Computed values

| compound | symmetry | functional | result |
|---|---|---|---|
| C₁₅H₁₄BrN | Cc | r2SCAN+rVV10 | theoretical smallest direct gap 2.70 eV |
| SrGeIrO6 | P-31c | HSE | theoretical smallest direct gap 1.83 eV |
| AlRhVHf | F4̄3m | HSE | theoretical smallest direct gap 1.38 eV; theoretical SOC-corrected band gap 1.19 eV |
| PbMnPuO6 | P-31c | HSE | theoretical smallest direct gap 2.12 eV |
| C₉H₇IN₂O | P1̄ | HSE | theoretical smallest direct gap 3.81 eV; theoretical SOC-corrected band gap 3.72 eV; theoretical direct band gap with SOC 3.78 eV |
| CsInH₂P₂O₈ | P2₁/c | HSE | theoretical smallest direct gap 6.16 eV; theoretical SOC-corrected band gap 6.17 eV |
| CrTiP₂O₈ | P1 | r2SCAN+U | theoretical smallest direct gap 0.80 eV |
| HgCaO₂ | R3̄m | HSE | theoretical smallest direct gap 4.25 eV; theoretical SOC-corrected band gap 3.74 eV; theoretical direct band gap with SOC 4.18 eV |
| C₁₀H₉NO₅S | P1̄ | HSE | theoretical smallest direct gap 4.72 eV; theoretical SOC-corrected band gap 4.72 eV |
| Ta₂EuO₆ | P4/mmm | HSE | theoretical smallest direct gap 0.59 eV |
| RhRbH₄ | P1̄ | HSE | theoretical smallest direct gap 2.49 eV; theoretical SOC-corrected band gap 2.41 eV |
| C₁₁H₁₄BrNO₂ | P1̄ | HSE | theoretical smallest direct gap 4.69 eV; theoretical SOC-corrected band gap 4.69 eV |
| C₃H₆AgClN₄ | Pnma | HSE | theoretical smallest direct gap 3.73 eV; theoretical SOC-corrected band gap 3.64 eV |
| Sr4CrMoO8 | C2/m | GW (G₀W₀@r2SCAN) | theoretical smallest direct gap 1.64 eV; theoretical SOC-corrected band gap 1.62 eV; Z(VBM) 0.73; quasiparticle residue at the bottom of the conduction band 0.73 |
| TaCrPdO₆ | P4₂nm | HSE | theoretical smallest direct gap 1.98 eV; theoretical SOC-corrected band gap 1.87 eV |
| TlSrF5 | C2/c | r²SCAN | theoretical smallest direct gap 4.04 eV; theoretical SOC-corrected band gap 3.88 eV |